CaAg₂ZrF₈(1 1 2) slab (I4̄, No. 82), outermost layer 3 F, subsurface CaAg₂ZrF, from the bulk band edges / HSE06 hybrid DFT / electron affinity: 3.57 eV
La₂Si₃O₉(1 0 0) slab (C2/m, No. 12), outermost layer O, subsurface LaO, from the bulk band edges / r2SCAN meta-GGA / electron affinity: 1.26 eV
HgIn4P4S (R3m), (11-20) surface, ending in HgIn4P4S over HgIn4P4S, from the bulk band edges / HSE06 hybrid DFT / electron affinity: 4.51 eV
LiBa₂GaS₄(1 0 4̄) slab (P2₁/m, No. 11), outermost layer a half layer of LiBa₂GaS₄, subsurface LiBa₂GaS₄, from the bulk band edges / r2SCAN+rVV10 / electron affinity: 2.13 eV
pyrite-type GeN₂(2 1 0) slab, outermost layer a half layer of N, subsurface a half layer of Ge, a half layer of N and N, from the bulk band edges / r2SCAN meta-GGA / electron affinity: 2.91 eV
CaY2Te2Se2 (P2/m), (001) surface, ending in half a plane of Ca over Te, from the bulk band edges / r2SCAN+rVV10 / electron affinity: 2.25 eV
BaBi₂Ta₂O₉(1 0 1) slab (I4/mmm, No. 139), outermost layer a half layer of O, subsurface TaO, O and O, from the bulk band edges / r2SCAN meta-GGA / electron affinity: 3.59 eV
Cd₄BeS₅(2 1 0) slab (I4̄, No. 82), outermost layer S, subsurface Cd₄BeS₃, from the bulk band edges / HSE06 hybrid DFT / electron affinity: 4.14 eV
ordered Hf₀.₅Ti₀.₅O₂(1 1 0) slab (Cmmm, No. 65), outermost layer O, subsurface Hf, from the bulk band edges / HSE06 hybrid DFT / electron affinity: 5.02 eV
defect chalcopyrite ZnGa₂S₄(1 0 0) slab, outermost layer a half layer of S, subsurface ZnGa₂, from the bulk band edges / r2SCAN meta-GGA / electron affinity: 4.45 eV
Y₂ZnS₄(1 2 1) slab (Pnma, No. 62), outermost layer a half layer of S, subsurface S, a half layer of S and S, from the bulk band edges / r2SCAN meta-GGA / electron affinity: 3.87 eV
Ba₂ZnN₂(1 1 0) slab (I4/mmm, No. 139), outermost layer Ba₂ZnN₂, subsurface Ba₂ZnN₂, from the bulk band edges / HSE06 hybrid DFT / electron affinity: 1.95 eV
MgGeF₆(101̄1) slab (R3̄, No. 148), outermost layer a half layer of Mg, subsurface F, from the bulk band edges / r2SCAN meta-GGA / electron affinity: 3.99 eV
Cu2CdSnTe3Se (Cm), (001) surface, ending in half a plane of Cu over 2 Te, from the bulk band edges / HSE06 hybrid DFT / electron affinity: 4.22 eV
Ru2SeS3 (P21), (100) surface, ending in SeS over 2 Ru, from the bulk band edges / r2SCAN meta-GGA / electron affinity: 4.60 eV
AgGaTeSe(1 1 0) slab (I2₁2₁2₁, No. 24), outermost layer AgGaTe₂, subsurface Se, from the bulk band edges / HSE06 hybrid DFT / electron affinity: 4.37 eV
Zr6O11 (Pmm2), (010) surface, ending in Zr3O5 over Zr3O6, from the bulk band edges / r2SCAN meta-GGA / electron affinity: 2.40 eV
Ba₃MoO₆(1 0 0) slab (C2/m, No. 12), outermost layer 2 O, subsurface BaMo, from the bulk band edges / r2SCAN meta-GGA / electron affinity: 2.86 eV
Cs₂KFeF₆(1 0 0) slab (Fm3̄m, No. 225), outermost layer a half layer of Cs, subsurface F, from the bulk band edges / r2SCAN+U / electron affinity: 1.80 eV
SrZnO₂(1 0 2) slab (Pnma, No. 62), outermost layer O, subsurface ZnO, Zn and O, from the bulk band edges / HSE06 hybrid DFT / electron affinity: 2.42 eV
AgHg₂InS₄(1 0 1) slab (I4̄2m, No. 121), outermost layer a half layer of Ag, subsurface S, from the bulk band edges / r2SCAN+rVV10 / electron affinity: 5.68 eV
LaY₂TaO₇(0 0 1) slab (Cmcm, No. 63), outermost layer 2 O, subsurface LaTa, from the bulk band edges / HSE06 hybrid DFT / electron affinity: 1.13 eV
RbBiSiS₄(0 1 0) slab (P2₁/c, No. 14), outermost layer a half layer of S, subsurface a half layer of S and S, from the bulk band edges / HSE06 hybrid DFT / electron affinity: 3.78 eV
CuGaSiSe₄(1 1 0) slab (I4̄, No. 82), outermost layer CuGaSe₂, subsurface SiSe₂, from the bulk band edges / HSE06 hybrid DFT / electron affinity: 4.06 eV
CaMgMnF₆(101̄2) slab (P3̄1c, No. 163), outermost layer F, subsurface F and F, from the bulk band edges / HSE06 hybrid DFT / electron affinity: 1.83 eV
Gd2CuO4 (Cmce), (100) surface, ending in half a plane of CuO2 over Gd, from the bulk band edges / r2SCAN meta-GGA / electron affinity: 5.54 eV
K₆Co₂O₇(1 0 2̄) slab (P2₁/c, No. 14), outermost layer O, subsurface K, from the bulk band edges / HSE06 hybrid DFT / electron affinity: 1.43 eV
AgGaTe2 (I-42d), (110) surface, ending in Te over AgGa, from the bulk band edges / HSE06 hybrid DFT / electron affinity: 4.14 eV
Ag₃FeF₈(0 1 0) slab (P1, No. 1), outermost layer F, subsurface F and 2 Ag, from the bulk band edges / r2SCAN meta-GGA / electron affinity: 6.75 eV
BaTeS₃(0 0 1) slab (Pnma, No. 62), outermost layer S, subsurface Ba, from the bulk band edges / HSE06 hybrid DFT / electron affinity: 2.55 eV
Co(C4H6N8)(N3)2 (P-1), (010) surface, ending in 3 N (out of CH2N4) over Co, 2 N, CH2N4 and N, from the bulk band edges / HSE06 hybrid DFT / electron affinity: 3.19 eV
K₆MgO₄(101̄0) slab (P6₃mc, No. 186), outermost layer K, subsurface 2 K, from the bulk band edges / r2SCAN meta-GGA (remark: The ionisation energy lies outside the usual range, so it may be wrong) / electron affinity: -0.58 eV